(001)-oriented polar orthorhombic Hf<sub>0.5</sub>Zr<sub>0.5</sub>O<sub>2</sub> (space group Pca2_1) between short-circuited (110)-oriented molybdenum electrodes, 8 cation layers thick, ordered alloy, bcc Mo strained to match the film, abrupt interfaces, single domain, polarization referenced to cubic fluorite by TASK on r2SCAN+rVV10 geometries (remark: the same calculation in r2SCAN+rVV10 missed its lab check; includes any change in the interface's bonding) -> Φ<sub>n</sub>(P away from electrode) − Φ<sub>n</sub>(P toward electrode) 0.08 eV